DFT results

PET-OMat-S (machine-learned potential) predicts that Mn₂Fe₄SnSi (#123) (1 + 1 superlattice) has a VRH shear modulus G of 83.90 GPa, an aggregate Young's modulus Y (VRH) of 216.0 GPa, a ν_H of 0.287, a polycrystalline P-wave velocity of 5.847 km s⁻¹, a speed of sound (shear waves, polycrystal) of 3.195 km s⁻¹ and an elastic-constant Debye temperature T_D of 461.8 K.
r2SCAN+D3(BJ) gives ZrSeTe (#164) a length of lattice vector a of 3.889 Å, a unit cell dimension c of 12.95 Å, a ρ of 5.830 g cm⁻³, a mean nearest-neighbour distance of 2.759 Å and a Zr–neighbour distance averaged over the 6 closest atoms of 2.797 Å.
PET-MAD-S 1.6 (machine-learned potential) predicts that Pd₂S (#194) has a formation energy from the elements of -0.19 eV/atom.
r2SCAN meta-GGA gives FeCoC (#18) (2 + 2 superlattice) (remark: doubtful: it includes the strain energy of another functional's geometry) a formation energy from the elements of 0.22 eV/atom.
rigid-ion Morse (force field) predicts that SrLi₂O₂ (#141) has a bulk modulus of 61 GPa.
PET-OMat-S (machine-learned potential) gives Sc₆Ru₄FeCo (#51) (2 + 2 superlattice) a formation energy from the elements of -0.40 eV/atom.
PET-OMat-S (machine-learned potential) predicts that TaVMo₂Mn₂Ge₂ (#115) (1 + 1 superlattice) has a VRH shear modulus G of 58.81 GPa, an aggregate Young's modulus Y (VRH) of 159.0 GPa, a ν_H of 0.352, a polycrystalline P-wave velocity of 5.123 km s⁻¹, a speed of sound (shear waves, polycrystal) of 2.448 km s⁻¹ and an elastic-constant Debye temperature T_D of 337.2 K.
r2SCAN+D4 gives NaCuClI (#156) (remark: doubtful: it includes the strain energy of another functional's geometry) a formation energy from the elements of -1.14 eV/atom.